Calculated properties

Calculations on a lanthanum dopant on a hafnium site neighboring a hydrogen interstitial defect in ordered Hf₀.₅Zr₀.₅O₂ (space group Pc, No. 7) (polar orthorhombic, layer-by-layer Hf/Zr ordering on (001), defect charge -1, total spin 1/2, defect point group ≈ C1) with DD-PBE0 on HSE06 geometries (remark: this charge is never the stable one) yield a spin population summed over all H atoms of 0.24 electrons, a spin population summed over all Hf atoms of 0.06 electrons, a spin population summed over all La atoms of 0.04 electrons, a spin population summed over all O atoms of 0.27 electrons and a spin population summed over all Zr atoms of 0.39 electrons.

With DD-PBE0 on HSE06 geometries, we obtain for a nitrogen dopant on an oxygen site neighboring a hydrogen interstitial defect in ferroelectric orthorhombic hafnium dioxide (S = 1/2 center of charge -1 and roughly C1 symmetry, on the O site coordinated by 3 Hf at 2.10 Å on average) (remark: this charge is never the stable one; the electron may be partly the host's own) a spin population summed over all H atoms of 0.01 electrons, a spin population summed over all Hf atoms of 0.64 electrons, a spin population summed over all N atoms of 0.00 electrons and a spin population summed over all O atoms of 0.36 electrons.